Simulation summary

| crystal | symmetry | case | theory | remark | result |
|---|---|---|---|---|---|
| α-cristobalite SiO$_{2}$(101) slab with single (Q3) silanols at a coverage of 4.9 nm⁻² | - | C atom (in C5CrO5; bonded to O and Cr; C-O 1.15 Å, C-Cr 1.83 Å) of the adsorbed product of the step Cr(CO)6 → Cr(CO)5* + CO, surface coverage 0.61 nm⁻² | PBEsol ΔSCF on r²SCAN+rVV10 geometries | its lab check passed, but had no case like this; the product may have lower forms; less sure, as electrons probably drifted into a level that the hole pulls down | core-level C 1s binding energy (from the vacuum level of the adsorbate-free surface, calibrated to one measured line) 291.98 eV |
| monoclinic HfO2 | P21/c | Ta on Hf's site next to interstitial H, charge -1, spin 1/2, about C1 symmetry, nucleus: Hf with 7 O at 2.01 to 2.28 Å, 3.9 Å from the atom with the most spin | DD-PBE0 on HSE06 geometries | - | net spin on the atom (in its Voronoi cell) 0.007 electrons |
| amorphous indium zinc oxide with an atomic In:Zn ratio of 1:5 | - | Zn atom (bonded to 4 O; 3.84 Å from the defect) at an O vacancy (charge 0; the missing O was bonded to 4 Zn; nearest metals Zn at 1.7 Å, Zn at 1.7 Å, Zn at 1.8 Å, Zn at 2.4 Å and Zn at 3.2 Å) | LAK on r²SCAN geometries | such values missed their lab check; a learned potential made the glass | quadrupole coupling C_Q of ⁶⁷Zn -24.5 MHz |
| α-MoO$_{3}$ | - | B on the Mo site (B$_{\mathrm{Mo}}$) | G₀W₀@r²SCAN + r²SCAN+rVV10 relaxation energies | the host's gap is unsure; the carriers probably lie mostly on the host's atoms; not converged with the cell's size; not checked against measurements | transition level above valence band (0/-1) 2.44 eV |